Computed values

Crystal & Symmetry & Method & Result \\
\hline
Re$_{3}$Mo & Fm$\bar{3}$m & r2SCAN & current spin polarisation (positive for majority spin) 0.00 %; minimum plasma energy ħω_p over all directions 10.10 eV; plasma frequency maximized over polarization directions 10.10 eV; resistivity × mean free path (ρλ) 4.2 10⁻¹⁶ Ω m²; ρλ along the best axis 4.2 10⁻¹⁶ Ω m²; resistivity scaling figure of merit ρ$_{0}$ × λ (worst axis) 4.2 10⁻¹⁶ Ω m² \\
Rh$_{2}$NiSe$_{4}$ & C2/m & r²SCAN+rVV10 & current spin polarisation (positive for majority spin) 0.00 %; root mean square Fermi velocity 2.16 10⁵ m/s; minimum plasma energy ħω_p over all directions 1.55 eV; resistivity × mean free path (ρλ) 42.4 10⁻¹⁶ Ω m²; ρλ along the best axis 36.2 10⁻¹⁶ Ω m²; resistivity scaling figure of merit ρ$_{0}$ × λ (worst axis) 48.7 10⁻¹⁶ Ω m² \\
Ta$_{3}$Ba$_{2}$O$_{9}$ & P$\bar{3}$m1 & r2SCAN & current spin polarisation (positive for majority spin) 0.00 %; minimum plasma energy ħω_p over all directions 3.36 eV; plasma frequency maximized over polarization directions 3.41 eV; resistivity × mean free path (ρλ) 25.6 10⁻¹⁶ Ω m²; ρλ along the best axis 25.4 10⁻¹⁶ Ω m²; resistivity scaling figure of merit ρ$_{0}$ × λ (worst axis) 26.1 10⁻¹⁶ Ω m² \\
Ti5Sn3 & P63/mcm & r2SCAN & current spin polarisation (positive for majority spin) 0.00 %; minimum plasma energy ħω_p over all directions 1.77 eV; plasma frequency maximized over polarization directions 2.58 eV; resistivity × mean free path (ρλ) 26.8 10⁻¹⁶ Ω m²; ρλ along the best axis 19.0 10⁻¹⁶ Ω m²; resistivity scaling figure of merit ρ$_{0}$ × λ (worst axis) 33.9 10⁻¹⁶ Ω m² \\
Cu$_{2}$BaAs$_{2}$ & I4/mmm & r²SCAN+rVV10 & current spin polarisation (positive for majority spin) 0.00 %; root mean square Fermi velocity 5.38 10⁵ m/s; minimum plasma energy ħω_p over all directions 3.23 eV; resistivity × mean free path (ρλ) 15.7 10⁻¹⁶ Ω m²; ρλ along the best axis 13.2 10⁻¹⁶ Ω m²; resistivity scaling figure of merit ρ$_{0}$ × λ (worst axis) 25.2 10⁻¹⁶ Ω m² \\
PdTe$_{2}$ & P$\bar{3}$m1 & r2SCAN & current spin polarisation (positive for majority spin) 0.00 %; minimum plasma energy ħω_p over all directions 5.38 eV; plasma frequency maximized over polarization directions 5.87 eV; resistivity × mean free path (ρλ) 13.1 10⁻¹⁶ Ω m²; ρλ along the best axis 12.6 10⁻¹⁶ Ω m²; resistivity scaling figure of merit ρ$_{0}$ × λ (worst axis) 14.2 10⁻¹⁶ Ω m² \\
Sc2NiGe & P21/m & r2SCAN & current spin polarisation (positive for majority spin) 0.00 %; minimum plasma energy ħω_p over all directions 0.83 eV; plasma frequency maximized over polarization directions 2.77 eV; resistivity × mean free path (ρλ) 60.5 10⁻¹⁶ Ω m²; ρλ along the best axis 30.6 10⁻¹⁶ Ω m²; resistivity scaling figure of merit ρ$_{0}$ × λ (worst axis) 205.3 10⁻¹⁶ Ω m² \\
SnBa$_{5}$I$_{5}$ & C2/m & r2SCAN & current spin polarisation (positive for majority spin) 0.00 %; minimum plasma energy ħω_p over all directions 1.62 eV; plasma frequency maximized over polarization directions 2.09 eV; resistivity × mean free path (ρλ) 62.8 10⁻¹⁶ Ω m²; ρλ along the best axis 51.0 10⁻¹⁶ Ω m²; resistivity scaling figure of merit ρ$_{0}$ × λ (worst axis) 75.9 10⁻¹⁶ Ω m² \\
AlPtHo & Pnma & r2SCAN & current spin polarisation (positive for majority spin) 0.00 %; minimum plasma energy ħω_p over all directions 2.88 eV; plasma frequency maximized over polarization directions 3.97 eV; resistivity × mean free path (ρλ) 19.8 10⁻¹⁶ Ω m²; ρλ along the best axis 16.8 10⁻¹⁶ Ω m²; resistivity scaling figure of merit ρ$_{0}$ × λ (worst axis) 26.4 10⁻¹⁶ Ω m² \\
Tm2Ni2Sn & P4/mbm & r2SCAN & current spin polarisation (positive for majority spin) 0.00 %; minimum plasma energy ħω_p over all directions 3.39 eV; plasma frequency maximized over polarization directions 5.57 eV; resistivity × mean free path (ρλ) 14.6 10⁻¹⁶ Ω m²; ρλ along the best axis 9.5 10⁻¹⁶ Ω m²; resistivity scaling figure of merit ρ$_{0}$ × λ (worst axis) 19.7 10⁻¹⁶ Ω m² \\
Y$_{5}$TeSe$_{4}$ & C2/m & r²SCAN+rVV10 & current spin polarisation (positive for majority spin) 0.00 %; root mean square Fermi velocity 6.04 10⁵ m/s; minimum plasma energy ħω_p over all directions 3.75 eV; resistivity × mean free path (ρλ) 16.6 10⁻¹⁶ Ω m²; ρλ along the best axis 14.9 10⁻¹⁶ Ω m²; resistivity scaling figure of merit ρ$_{0}$ × λ (worst axis) 21.0 10⁻¹⁶ Ω m² \\
Ti4V3 & P21/m & r2SCAN & current spin polarisation (positive for majority spin) 0.00 %; minimum plasma energy ħω_p over all directions 2.10 eV; plasma frequency maximized over polarization directions 2.56 eV; resistivity × mean free path (ρλ) 20.1 10⁻¹⁶ Ω m²; ρλ along the best axis 17.9 10⁻¹⁶ Ω m²; resistivity scaling figure of merit ρ$_{0}$ × λ (worst axis) 22.5 10⁻¹⁶ Ω m² \\
CoTaTi$_{2}$ & P4/mmm & r²SCAN+rVV10 & current spin polarisation (positive for majority spin) -16 %; root mean square Fermi velocity 3.52 10⁵ m/s; minimum plasma energy ħω_p over all directions 3.00 eV; resistivity × mean free path (ρλ) 11.0 10⁻¹⁶ Ω m²; ρλ along the best axis 8.9 10⁻¹⁶ Ω m²; resistivity scaling figure of merit ρ$_{0}$ × λ (worst axis) 20.3 10⁻¹⁶ Ω m² \\
Ru$_{4}$Ti$_{3}$Si & Im$\bar{3}$m & r2SCAN & current spin polarisation (positive for majority spin) 0.00 %; minimum plasma energy ħω_p over all directions 3.10 eV; plasma frequency maximized over polarization directions 3.10 eV; resistivity × mean free path (ρλ) 36.4 10⁻¹⁶ Ω m²; ρλ along the best axis 36.4 10⁻¹⁶ Ω m²; resistivity scaling figure of merit ρ$_{0}$ × λ (worst axis) 36.4 10⁻¹⁶ Ω m² \\
InAu$_{2}$Ca & P6$_{3}$/mmc & r2SCAN & current spin polarisation (positive for majority spin) 0.00 %; minimum plasma energy ħω_p over all directions 4.46 eV; plasma frequency maximized over polarization directions 6.13 eV; resistivity × mean free path (ρλ) 14.0 10⁻¹⁶ Ω m²; ρλ along the best axis 12.1 10⁻¹⁶ Ω m²; resistivity scaling figure of merit ρ$_{0}$ × λ (worst axis) 20.5 10⁻¹⁶ Ω m² \\
Cu$_{4}$Zr$_{3}$Si$_{2}$ & P$\bar{6}$2m & r2SCAN & current spin polarisation (positive for majority spin) 0.00 %; minimum plasma energy ħω_p over all directions 2.03 eV; plasma frequency maximized over polarization directions 2.30 eV; resistivity × mean free path (ρλ) 31.1 10⁻¹⁶ Ω m²; ρλ along the best axis 29.5 10⁻¹⁶ Ω m²; resistivity scaling figure of merit ρ$_{0}$ × λ (worst axis) 32.0 10⁻¹⁶ Ω m² \\
ZrGe & Pnma & r2SCAN & current spin polarisation (positive for majority spin) 0.00 %; minimum plasma energy ħω_p over all directions 2.29 eV; plasma frequency maximized over polarization directions 2.45 eV; resistivity × mean free path (ρλ) 45.6 10⁻¹⁶ Ω m²; ρλ along the best axis 44.2 10⁻¹⁶ Ω m²; resistivity scaling figure of merit ρ$_{0}$ × λ (worst axis) 47.7 10⁻¹⁶ Ω m² \\
TaHf$_{3}$C$_{4}$ & R$\bar{3}$m & r2SCAN & current spin polarisation (positive for majority spin) 0.00 %; minimum plasma energy ħω_p over all directions 4.60 eV; plasma frequency maximized over polarization directions 5.04 eV; resistivity × mean free path (ρλ) 15.6 10⁻¹⁶ Ω m²; ρλ along the best axis 14.6 10⁻¹⁶ Ω m²; resistivity scaling figure of merit ρ$_{0}$ × λ (worst axis) 18.0 10⁻¹⁶ Ω m² \\
Hf$_{5}$Te$_{4}$ & I4/m & r²SCAN+rVV10 & current spin polarisation (positive for majority spin) 0.00 %; root mean square Fermi velocity 3.38 10⁵ m/s; minimum plasma energy ħω_p over all directions 2.66 eV; resistivity × mean free path (ρλ) 24.3 10⁻¹⁶ Ω m²; ρλ along the best axis 23.2 10⁻¹⁶ Ω m²; resistivity scaling figure of merit ρ$_{0}$ × λ (worst axis) 24.8 10⁻¹⁶ Ω m² \\
HfTlSe$_{2}$ & R$\bar{3}$m & r²SCAN+rVV10 & current spin polarisation (positive for majority spin) 0.00 %; root mean square Fermi velocity 5.57 10⁵ m/s; minimum plasma energy ħω_p over all directions 1.20 eV; resistivity × mean free path (ρλ) 17.8 10⁻¹⁶ Ω m²; ρλ along the best axis 12.3 10⁻¹⁶ Ω m²; resistivity scaling figure of merit ρ$_{0}$ × λ (worst axis) 182.1 10⁻¹⁶ Ω m² \\
Cr$_{2}$SiB$_{2}$ & Cmmm & r2SCAN & current spin polarisation (positive for majority spin) 0.00 %; minimum plasma energy ħω_p over all directions 2.35 eV; plasma frequency maximized over polarization directions 3.95 eV; resistivity × mean free path (ρλ) 18.8 10⁻¹⁶ Ω m²; ρλ along the best axis 11.9 10⁻¹⁶ Ω m²; resistivity scaling figure of merit ρ$_{0}$ × λ (worst axis) 32.3 10⁻¹⁶ Ω m² \\
Ti$_{2}$PTe$_{2}$ & R$\bar{3}$m & r2SCAN & current spin polarisation (positive for majority spin) 0.00 %; minimum plasma energy ħω_p over all directions 2.01 eV; plasma frequency maximized over polarization directions 3.80 eV; resistivity × mean free path (ρλ) 21.7 10⁻¹⁶ Ω m²; ρλ along the best axis 16.6 10⁻¹⁶ Ω m²; resistivity scaling figure of merit ρ$_{0}$ × λ (worst axis) 57.0 10⁻¹⁶ Ω m² \\
CrMo$_{3}$ & Fm$\bar{3}$m & r2SCAN & current spin polarisation (positive for majority spin) -13 %; minimum plasma energy ħω_p over all directions 5.43 eV; plasma frequency maximized over polarization directions 5.43 eV; resistivity × mean free path (ρλ) 10.4 10⁻¹⁶ Ω m²; ρλ along the best axis 10.4 10⁻¹⁶ Ω m²; resistivity scaling figure of merit ρ$_{0}$ × λ (worst axis) 10.4 10⁻¹⁶ Ω m² \\
InS & Fm$\bar{3}$m & r²SCAN+rVV10 & current spin polarisation (positive for majority spin) 0.00 %; root mean square Fermi velocity 8.29 10⁵ m/s; minimum plasma energy ħω_p over all directions 6.46 eV; resistivity × mean free path (ρλ) 10.6 10⁻¹⁶ Ω m²; ρλ along the best axis 10.6 10⁻¹⁶ Ω m²; resistivity scaling figure of merit ρ$_{0}$ × λ (worst axis) 10.6 10⁻¹⁶ Ω m² \\